At the HSE level, the point defect S_{O} in orthorhombic ordered Mg0.5Zn0.5O (space group Pmc2_1) (an ordered alloy, on the 2a site with 2 Mg + 2 Zn neighbours at a mean 1.98 Å) shows a shortest S–O bond length, q = +2 of 1.71 Å, an off-center distance of the S dopant, charge state +2 of 0.46 Å, a shortest S–Zn bond length, q = 0 of 2.25 Å and an off-center distance of the S dopant, charge state 0 of 0.03 Å.